Calculated properties

DD-RSH-CAM run on alpha-silicon nitride, interstitial Zn (Znᵢ) (remark: a lower state may be missing; this method missed its lab check) finished: (2+/1+) thermodynamic transition level above the valence band edge = 3.54 eV, (2+/1+) thermodynamic transition level below the conduction band edge = 3.72 eV, (1+/0) thermodynamic transition level above the valence band edge = 4.27 eV, (1+/0) thermodynamic transition level below the conduction band edge = 2.98 eV
HSE06 hybrid DFT run on zinc-blende aluminum arsenide, substitutional Ca impurity at the Al site (Ca_Al) (remark: not checked against measurements) finished: (1+/0) thermodynamic transition level above the valence band edge = 0.20 eV, (1+/0) thermodynamic transition level below the conduction band edge = 1.89 eV, (0/1-) thermodynamic transition level above the valence band edge = 0.44 eV, (0/1-) thermodynamic transition level below the conduction band edge = 1.65 eV
HSE06 hybrid DFT run on diamond cubic silicon in Fd-3m, cubic, N–vacancy pair (N_Si–v_Si), in its lowest form at each charge finished: (1+/0) thermodynamic transition level above the valence band edge = 0.19 eV, pressure derivative of the (+1/0) level position above the valence-band maximum = -35 meV/GPa, ∂(E_CBM − ε(+1/0))/∂P = 17 meV/GPa
DD-RSH-CAM run on 2H-MoS2 in P63/mmc, Ce on Mo's site (remark: not converged with the cell's size; less sure for a partly filled d or f shell; a lower state may be missing; not checked against measurements) finished: (0/1-) thermodynamic transition level above the valence band edge = 0.23 eV, (0/1-) thermodynamic transition level below the conduction band edge = 1.23 eV
G0W0 from r2SCAN + r2SCAN relaxation energies run on HfO2 in Pca21, interstitial W (remark: a lower state may be missing; spin-orbit coupling matters here, and is left out; less sure for a partly filled d or f shell; an unsure finite-size correction; the host's gap may be too narrow; not converged with the cell's size; not checked against measurements) finished: (6+/5+) thermodynamic transition level above the valence band edge = 1.52 eV
r2SCAN meta-GGA run on low-density amorphous InGaZnO₄ (5.53 g/cm³) with one O atom replaced by N, mean over sites (remark: a learned potential made the glass; not checked against measurements, and a related check on crystals missed) finished: (1+/1-) thermodynamic transition level above the valence band edge = 0.66 eV
DD-RSH-CAM run on rutile germania, substitutional Pb impurity at the Ge site (Pb_Ge) (remark: spin-orbit coupling matters here, and is left out; a charge may not be stable; the host's gap may be too wide) finished: (2+/0) thermodynamic transition level above the valence band edge = 0.11 eV, (2+/0) thermodynamic transition level below the conduction band edge = 5.12 eV
r2SCAN meta-GGA run on baddeleyite (zirconium dioxide), substitutional N impurity at the O site (N_O), in its lowest form at each charge (remark: its two charges lie on unlike sites or axes; not checked against measurements) finished: (2+/1-) thermodynamic transition level above the valence band edge = 1.05 eV, pressure derivative of the (+2/-1) level position above the valence-band maximum = 0 meV/GPa, ∂(E_CBM − ε(+2/-1))/∂P = 1 meV/GPa
rev-vdW-DF2 run on free-standing h-BN monolayer with an K adatom (remark: such values missed their lab check) finished: (1+/0) thermodynamic transition level above the valence band edge = 2.37 eV, defect level ε(+1/0) with respect to the vacuum level = -3.60 eV
r2SCAN+rVV10 + spin-orbit coupling run on nitrogen adatom on free-standing single-layer 1T-HfS₂ (remark: the same atoms are lower as another defect; such values missed their lab check) finished: (1+/0) thermodynamic transition level above the valence band edge = 0.21 eV, (1+/0) thermodynamic transition level below the conduction band edge = 1.36 eV, defect level ε(+1/0) with respect to the vacuum level = -6.44 eV, (0/1-) thermodynamic transition level above the valence band edge = 1.15 eV, (0/1-) thermodynamic transition level below the conduction band edge = 0.41 eV, defect level ε(0/-1) with respect to the vacuum level = -5.49 eV
rev-vdW-DF2 run on substitutional vanadium (V on W) in free-standing 1L 2H-WSe₂ (remark: such values missed their lab check) finished: (0/1-) thermodynamic transition level above the valence band edge = 0.46 eV, (0/1-) thermodynamic transition level below the conduction band edge = 1.14 eV, defect level ε(0/-1) with respect to the vacuum level = -4.85 eV
DD-RSH-CAM run on 4H-silicon carbide, interstitial Ti (Tiᵢ) (remark: a lower state may be missing; less sure for a partly filled d or f shell; this method missed its lab check) finished: (1+/0) thermodynamic transition level above the valence band edge = 2.98 eV, (1+/0) thermodynamic transition level below the conduction band edge = 0.35 eV
r2SCAN with HSE06 band edges run on rutile tin dioxide, substitutional Se impurity at the O site (Se_O) (remark: an unsure finite-size correction; the host's gap may be too narrow) finished: (6+/4+) thermodynamic transition level above the valence band edge = 0.74 eV, (6+/4+) thermodynamic transition level below the conduction band edge = 2.11 eV
r2SCAN meta-GGA run on corundum (aluminum oxide), substitutional Cd impurity at the Al site (Cd_Al), in its lowest form at each charge (remark: not checked against measurements) finished: (1+/0) thermodynamic transition level above the valence band edge = 0.52 eV, pressure derivative of the (+1/0) level position above the valence-band maximum = 2 meV/GPa, ∂(E_CBM − ε(+1/0))/∂P = 48 meV/GPa
G0W0 from r2SCAN + r2SCAN relaxation energies run on zinc-blende GaAs in F-43m, interstitial P (remark: a lower state may be missing; spin-orbit coupling matters here, and is left out; a charge may not be stable; not converged with the cell's size; not checked against measurements) finished: (1+/0) thermodynamic transition level above the valence band edge = 1.00 eV, (0/1-) thermodynamic transition level above the valence band edge = 1.03 eV
dielectric-dependent range-separated hybrid r2SCAN run on substitutional Al on the Se site in freestanding 2H-MoSe₂ monolayer (remark: such values missed their lab check) finished: (1+/0) thermodynamic transition level above the valence band edge = 0.42 eV, (1+/0) thermodynamic transition level below the conduction band edge = 2.02 eV, defect level ε(+1/0) with respect to the vacuum level = -5.57 eV, (0/1-) thermodynamic transition level above the valence band edge = 1.40 eV, (0/1-) thermodynamic transition level below the conduction band edge = 1.04 eV, defect level ε(0/-1) with respect to the vacuum level = -4.59 eV
DD-RSH-CAM run on 2H-tungsten disulfide, interstitial Ag (Agᵢ) (remark: a lower state may be missing; a less sure level; may be too deep; less sure for a partly filled d or f shell; this method missed its lab check) finished: (1+/0) thermodynamic transition level above the valence band edge = 1.38 eV, (1+/0) thermodynamic transition level below the conduction band edge = 0.23 eV
r2SCAN+rVV10 with HSE06 band edges run on zinc-blende GaSb in F-43m, P on Ga's site (remark: an unsure finite-size correction; a charge may not be stable; spin-orbit coupling matters here, and is left out) finished: (2+/1+) thermodynamic transition level above the valence band edge = 0.16 eV, (2+/1+) thermodynamic transition level below the conduction band edge = 0.72 eV
r2SCAN meta-GGA run on N occupying the oxygen site in a-Ga₂O₃, at an O site originally bonded to Ga at 1.86 Å, Ga at 1.94 Å, Ga at 2.05 Å, Ga at 2.08 Å (remark: a learned potential made the glass; not checked against measurements, and a related check on crystals missed; one site in one model) finished: (1+/1-) thermodynamic transition level above the valence band edge = 1.32 eV
r2SCAN with HSE06 band edges run on tetragonal ordered Ge₀.₂₅Si₀.₇₅ in P-4m2, tetragonal, interstitial Co (Coᵢ), an ordered alloy (remark: a lower state may be missing; less sure for a partly filled d or f shell; this method missed its lab check) finished: (1+/0) thermodynamic transition level above the valence band edge = 0.77 eV, (1+/0) thermodynamic transition level below the conduction band edge = 0.15 eV
r2SCAN+rVV10 + spin-orbit coupling run on freestanding 1T-ZrS₂ monolayer with one S vacancy (remark: a shallow level, mostly set by the cell's size; depends on the cell's size; such values missed their lab check) finished: (2+/1+) thermodynamic transition level above the valence band edge = 0.98 eV, (2+/1+) thermodynamic transition level below the conduction band edge = 0.52 eV, defect level ε(+2/+1) with respect to the vacuum level = -5.78 eV, (1+/0) thermodynamic transition level above the valence band edge = 1.30 eV, (1+/0) thermodynamic transition level below the conduction band edge = 0.20 eV, defect level ε(+1/0) with respect to the vacuum level = -5.46 eV
r2SCAN with HSE06 band edges run on hexagonal lanthana, interstitial Ru (Ruᵢ) (remark: a lower state may be missing; less sure for a partly filled d or f shell; r2SCAN misplaces the host's 4f levels; an unsure finite-size correction; a charge may not be stable; the host's gap may be too narrow) finished: (5+/4+) thermodynamic transition level above the valence band edge = 1.00 eV, (5+/4+) thermodynamic transition level below the conduction band edge = 4.29 eV, (4+/3+) thermodynamic transition level above the valence band edge = 1.17 eV, (4+/3+) thermodynamic transition level below the conduction band edge = 4.11 eV
HSE06 hybrid DFT run on O_i in a-Ga-Zn-O (Ga:Zn = 1:5), at a site where it rests at charge 0 as a peroxide ion, with O bonded to Zn at 2.03 Å, Zn at 2.04 Å, Zn at 2.06 Å, and O bonded to Zn at 1.93 Å, Zn at 2.10 Å (remark: a learned potential made the glass; not checked against measurements, and a related check on crystals missed; one site in one model) finished: (0/2-) thermodynamic transition level above the valence band edge = 1.65 eV
HSE06 hybrid DFT run on wurtzite gallium nitride in P6₃mc, hexagonal, pair made of a substitutional Mn impurity at the Ga site and a missing Ga atom (Mn_Ga–v_Ga), net spin 5 μB at charge 0 and 4 μB at charge -1 (remark: the spin is unsure) finished: (0/1-) thermodynamic transition level above the valence band edge = 1.42 eV, (0/1-) thermodynamic transition level below the conduction band edge = 1.79 eV
r2SCAN with HSE06 band edges run on zinc-blende Ge₀.₅Si₀.₅ in F-43m, cubic, substitutional Mg impurity at the Si site (Mg_Si) (remark: a charge may not be stable) finished: (0/1-) thermodynamic transition level above the valence band edge = 0.35 eV, (0/1-) thermodynamic transition level below the conduction band edge = 0.74 eV, (1-/2-) thermodynamic transition level above the valence band edge = 0.56 eV, (1-/2-) thermodynamic transition level below the conduction band edge = 0.53 eV
r2SCAN meta-GGA run on interstitially incorporated In in amorphous Al₃O₃N, mean over cells' lowest sites (remark: not checked against measurements; a learned potential made the glass) finished: (3+/1+) thermodynamic transition level above the valence band edge = 1.65 eV
r2SCAN meta-GGA run on cubic carbon in Fd-3m, cubic, substitutional Hg dopant (Hg_C), net spin 3 μB at charge +1 and 2 μB at charge 0 (remark: the spin is unsure; this method missed its lab check) finished: (1+/0) thermodynamic transition level above the valence band edge = 1.32 eV, (1+/0) thermodynamic transition level below the conduction band edge = 3.04 eV
r2SCAN+rVV10 + spin-orbit coupling run on S_Ga point defect in suspended monolayer GaS (remark: such values missed their lab check) finished: (1+/0) thermodynamic transition level above the valence band edge = 0.27 eV, (1+/0) thermodynamic transition level below the conduction band edge = 2.53 eV, defect level ε(+1/0) with respect to the vacuum level = -6.22 eV, (0/1-) thermodynamic transition level above the valence band edge = 0.95 eV, (0/1-) thermodynamic transition level below the conduction band edge = 1.85 eV, defect level ε(0/-1) with respect to the vacuum level = -5.54 eV
r2SCAN+rVV10 + spin-orbit coupling run on Br_Se point defect in suspended monolayer GaSe (remark: such values missed their lab check) finished: (1+/0) thermodynamic transition level above the valence band edge = 1.63 eV, (1+/0) thermodynamic transition level below the conduction band edge = 0.94 eV, defect level ε(+1/0) with respect to the vacuum level = -4.42 eV, (0/1-) thermodynamic transition level above the valence band edge = 1.90 eV, (0/1-) thermodynamic transition level below the conduction band edge = 0.67 eV, defect level ε(0/-1) with respect to the vacuum level = -4.16 eV
rev-vdW-DF2 run on Mo on Te's site beside a vacancy of Te across the layer in free-standing monolayer 2H-MoTe2 (remark: such values missed their lab check) finished: (0/1-) thermodynamic transition level above the valence band edge = 1.02 eV, (0/1-) thermodynamic transition level below the conduction band edge = 0.08 eV, defect level ε(0/-1) with respect to the vacuum level = -4.06 eV
r2SCAN+rVV10 run on N on Zr's site in free-standing monolayer ZrNCl (β) (remark: such values missed their lab check) finished: (1+/1-) thermodynamic transition level above the valence band edge = 1.08 eV, (1+/1-) thermodynamic transition level below the conduction band edge = 1.12 eV, defect level ε(+1/-1) with respect to the vacuum level = -5.87 eV
dielectric-dependent range-separated hybrid r2SCAN run on platinum adatom on free-standing single-layer 1T-SnS₂ (remark: such values missed their lab check) finished: (1+/0) thermodynamic transition level above the valence band edge = 1.63 eV, (1+/0) thermodynamic transition level below the conduction band edge = 1.95 eV, defect level ε(+1/0) with respect to the vacuum level = -6.39 eV